Simulation summary

pair of neutral Zn and Ta atoms in vacuum, lowest electronic state found, positive if the Ta end is positive by scalar-relativistic r2SCAN → dipole moment (2.4 Å apart) 1.30 D, dipole moment (2.6 Å apart) 1.22 D
pair of neutral As and Bi atoms in vacuum, lowest electronic state found, positive if the Bi end is positive by scalar-relativistic r2SCAN → dipole moment (0.35 Å apart) -3.94 D, dipole moment (0.4 Å apart) -2.96 D, dipole moment (0.45 Å apart) 0.32 D, dipole moment (0.5 Å apart) 3.93 D, dipole moment (0.6 Å apart) 2.21 D, dipole moment (0.7 Å apart) -1.85 D
an isolated pair of neutral Ti and Y atoms, lowest electronic state found, positive if the Y end is positive by scalar-relativistic r2SCAN → dipole moment (0.25 Å apart) 1.14 D, dipole moment (0.3 Å apart) 1.46 D, dipole moment (0.35 Å apart) 1.20 D, dipole moment (0.4 Å apart) 0.26 D, dipole moment (0.45 Å apart) -0.96 D, dipole moment (0.5 Å apart) 1.81 D
gaseous Mg(C7H17N)(C5H5)2 (C7H17N has SMILES CC(C)C(N)C(C)C), from the crystal with space group C2/c, 4 formula units per primitive cell by rev-vdW-DF2 → dipole moment 5.02 D, mean Mg-C bond length 2.449 Å, mean Mg-N bond length 2.127 Å
gaseous Ru(O2CH)3, name: tris(formato)ruthenium by ωB97M-V without VV10//ωB97X-D3(BJ) → dipole moment 0.00 D
pair of neutral Be and Zn atoms in vacuum, lowest electronic state found, positive if the Zn end is positive by scalar-relativistic r2SCAN → dipole moment (1.4 Å apart) 0.85 D, dipole moment (1.5 Å apart) 0.85 D, dipole moment (1.6 Å apart) 0.85 D, dipole moment (1.8 Å apart) 0.45 D, dipole moment (2 Å apart) 0.42 D, dipole moment (2.2 Å apart) 0.41 D
pair of neutral He and Al atoms in vacuum, lowest electronic state found, positive if the Al end is positive by scalar-relativistic r2SCAN → dipole moment (0.05 Å apart) 0.06 D, dipole moment (0.07 Å apart) 0.17 D, dipole moment (0.1 Å apart) 0.21 D, dipole moment (0.125 Å apart) 0.12 D, dipole moment (0.15 Å apart) 0.02 D, dipole moment (0.2 Å apart) -0.10 D
gaseous PCl2(OiPr), name: dichloro(isopropoxy)phosphine by ωB97M-V without VV10//ωB97X-D3(BJ) → dipole moment 2.30 D
gaseous RuH(OSiF(OSiH3)2)(C2H5)Cp(CO) by ωB97X-D3(BJ) (remark: a species has a lower, rearranged form) → dipole moment 6.20 D
gaseous SiOFBr, name: bromofluorooxosilicon by ωB97M-V without VV10//ωB97X-D3(BJ) → dipole moment 3.19 D
gaseous ZrCl2(OMe)2, name: dichlorodimethoxozirconium by ωB97M-V without VV10//ωB97X-D3(BJ) → dipole moment 4.17 D
gaseous [Zn(OEt)2]2 by PBE0-D3(BJ) → dipole moment 1.58 D, HOMO energy -6.95 eV, calculated HOMO-LUMO gap 6.20 eV, zero-point energy 738.0 kJ/mol, standard entropy at 298 K 645 J/(mol K), harmonic wavenumber of the strongest infrared band 1157 cm-1
gaseous Ti(OiPr)2, name: diisopropoxotitanium by ωB97M-V without VV10//ωB97X-D3(BJ) → dipole moment 0.21 D
gaseous Si(OCH3)2(CH2CH2CH3)(CH2SiH2CH2SiH2OCH3) by ωB97X-D3(BJ) → dipole moment 1.42 D
gaseous Mo((CH3)3CNH)((CH3)3CN)(N(CH3)2)2(NH2) by ωB97X-D3(BJ) → dipole moment 2.23 D
gaseous AlC3Cl2H9OSi, the monomer of Al2(OSiMe3)2Cl4, from the crystal with space group P21/c, 2 formula units per primitive cell by rev-vdW-DF2 → dipole moment 1.96 D
gaseous Rh(EtCp)(SiH3)2(CO) by ωB97X-D3(BJ) → dipole moment 3.89 D
pair of neutral S and Ta atoms in vacuum, lowest electronic state found, positive if the Ta end is positive by scalar-relativistic r2SCAN → dipole moment (0.6 Å apart) -0.46 D, dipole moment (0.7 Å apart) -0.50 D, dipole moment (0.8 Å apart) -0.14 D, dipole moment (0.9 Å apart) 0.57 D, dipole moment (1 Å apart) 0.62 D, dipole moment (1.1 Å apart) 0.83 D
gaseous HgBr2, from the crystal with space group Cmc21, 2 formula units per primitive cell by rev-vdW-DF2 → dipole moment 0.00 D, lowest harmonic wavenumber 64 cm-1, mean Hg-Br bond length 2.420 Å
gaseous GeF3(NH2), name: aminotrifluorogermane by ωB97M-V without VV10//ωB97X-D3(BJ) → dipole moment 3.35 D
gaseous Ru(iPrCp)2, name: bis(isopropylcyclopentadienyl)ruthenium by ωB97M-V without VV10//ωB97X-D3(BJ) → dipole moment 0.29 D, mean static electronic polarizability 30.0 Å³
pair of neutral Si and Hg atoms in vacuum, lowest electronic state found, positive if the Hg end is positive by scalar-relativistic r2SCAN → dipole moment (0.25 Å apart) -4.16 D, dipole moment (0.3 Å apart) -5.57 D, dipole moment (0.35 Å apart) -3.09 D, dipole moment (0.4 Å apart) -1.94 D, dipole moment (0.45 Å apart) -1.03 D, dipole moment (0.5 Å apart) -0.08 D
an isolated pair of neutral Be and Pt atoms, lowest electronic state found, positive if the Pt end is positive by scalar-relativistic r2SCAN → dipole moment (0.15 Å apart) -0.07 D, dipole moment (0.2 Å apart) -0.12 D, dipole moment (0.25 Å apart) -0.24 D, dipole moment (0.3 Å apart) -2.52 D, dipole moment (0.35 Å apart) -2.85 D, dipole moment (0.4 Å apart) -2.86 D
gaseous CH2SH, name: sulfanylmethyl radical by ωB97M-V without VV10//ωB97X-D3(BJ) → dipole moment 0.82 D
gaseous Mo(iPrCp)2H2 by PBE0-D3(BJ) → dipole moment 1.00 D, HOMO energy -4.84 eV, calculated HOMO-LUMO gap 4.55 eV, zero-point energy 930.6 kJ/mol, standard entropy at 298 K 550 J/(mol K), harmonic wavenumber of the strongest infrared band 3126 cm-1
gaseous PtH(CH3)2(NH2)(CO)2 by ωB97X-D3(BJ) → dipole moment 1.68 D
gaseous Te(SiH3)2 by PBE0-D3(BJ) → dipole moment 0.62 D, HOMO energy -6.56 eV, calculated HOMO-LUMO gap 5.71 eV, zero-point energy 131.4 kJ/mol, standard entropy at 298 K 350 J/(mol K), harmonic wavenumber of the strongest infrared band 860 cm-1
gaseous CBr3I, name: tribromoiodomethane by ωB97M-V without VV10//ωB97X-D3(BJ) → dipole moment 0.33 D
gaseous SiI2(CH3)2 by PBE0-D3(BJ) → dipole moment 2.32 D, HOMO energy -7.39 eV, calculated HOMO-LUMO gap 6.45 eV, zero-point energy 199.9 kJ/mol, standard entropy at 298 K 396 J/(mol K)
gaseous Al(CH3CH2CH2CH2)(CH3)2 by PBE0-D3(BJ) → dipole moment 0.90 D, HOMO energy -6.97 eV, calculated HOMO-LUMO gap 6.67 eV, zero-point energy 505.6 kJ/mol, standard entropy at 298 K 436 J/(mol K)
gaseous GaCpMe2, name: (cyclopentadienyl)dimethylgallium by ωB97M-V without VV10//ωB97X-D3(BJ) → dipole moment 1.01 D
gaseous La(NH2)3, name: triamidolanthanum by ωB97M-V without VV10//ωB97X-D3(BJ) → dipole moment 0.03 D